monoclinic Sr3AgSn3 intermetallic (C2/m) by r2SCAN meta-GGA → D_calc 5.44 g/cm^3, E_compound − E_competing phases 3 meV/atom, atomization energy per atom 3.28 eV/atom, electronic density of states at the Fermi level N(E_F) 0.26 per eV per atom
triclinic Cu32Cd15CoO64 (copper cadmium cobalt oxide) (P1) by r²SCAN+U → D_calc 6.72 g/cm^3, E_compound − E_competing phases 12 meV/atom
tetragonal Hf3In4 intermetallic (P4/mbm) by r2SCAN meta-GGA → D_calc 10.16 g/cm^3, E_compound − E_competing phases 132 meV/atom, atomization energy per atom 4.22 eV/atom, electronic density of states at the Fermi level N(E_F) 0.70 per eV per atom
antiperovskite Ni3InN by r2SCAN meta-GGA → D_calc 8.96 g/cm^3, E_compound − E_competing phases -37 meV/atom, atomization energy per atom 4.37 eV/atom, electronic density of states at the Fermi level N(E_F) 0.30 per eV per atom
Li4Ni3Ti3Sb2O16 (P1) by r²SCAN+U → D_calc 4.64 g/cm^3, E_compound − E_competing phases 8 meV/atom
wurtz-stannite Li2CdSnS4 by r²SCAN+rVV10 → D_calc 3.45 g/cm^3, E_compound − E_competing phases -11 meV/atom, atomization energy per atom 3.55 eV/atom
cubic WSi (tungsten silicide) (P213) by r2SCAN meta-GGA → D_calc 12.26 g/cm^3, E_compound − E_competing phases 78 meV/atom, atomization energy per atom 6.48 eV/atom, electronic density of states at the Fermi level N(E_F) 0.52 per eV per atom
Hf3Ni7Si4 (C2/m) by r2SCAN meta-GGA → D_calc 9.64 g/cm^3, E_compound − E_competing phases 53 meV/atom, atomization energy per atom 5.77 eV/atom, electronic density of states at the Fermi level N(E_F) 0.62 per eV per atom
Zr8TiNb7C16 (P-1) by r2SCAN meta-GGA → D_calc 6.99 g/cm^3, E_compound − E_competing phases 6 meV/atom, atomization energy per atom 7.64 eV/atom, electronic density of states at the Fermi level N(E_F) 0.29 per eV per atom
TlTcO3 (Pm-3m) by r2SCAN meta-GGA → D_calc 9.42 g/cm^3, E_compound − E_competing phases 117 meV/atom, atomization energy per atom 4.63 eV/atom, electronic density of states at the Fermi level N(E_F) 0.38 per eV per atom
hexagonal RuBe2 intermetallic (P63/mmc) by r2SCAN meta-GGA → D_calc 6.97 g/cm^3, E_compound − E_competing phases 91 meV/atom, atomization energy per atom 4.97 eV/atom, electronic density of states at the Fermi level N(E_F) 0.61 per eV per atom
triclinic Zr15TcO32 (zirconium technetium oxide) (P1) by r2SCAN meta-GGA → D_calc 5.81 g/cm^3, E_compound − E_competing phases 17 meV/atom, atomization energy per atom 7.40 eV/atom
trigonal Hf3N2 (hafnium nitride) (P-3m1) by r2SCAN meta-GGA → D_calc 13.54 g/cm^3, E_compound − E_competing phases 98 meV/atom, atomization energy per atom 7.24 eV/atom, electronic density of states at the Fermi level N(E_F) 0.51 per eV per atom
triclinic Cs8Sm8Ge7SiSe32 (P1) by HSEsol → D_calc 5.13 g/cm^3, E_compound − E_competing phases 0 meV/atom
Sc2GeSe (I41/amd) by r2SCAN meta-GGA → D_calc 4.83 g/cm^3, E_compound − E_competing phases -5 meV/atom, atomization energy per atom 5.05 eV/atom, electronic density of states at the Fermi level N(E_F) 0.14 per eV per atom
gamma-brass Ag5Zn8 by r2SCAN meta-GGA → D_calc 8.80 g/cm^3, E_compound − E_competing phases 16 meV/atom, atomization energy per atom 2.04 eV/atom, electronic density of states at the Fermi level N(E_F) 0.13 per eV per atom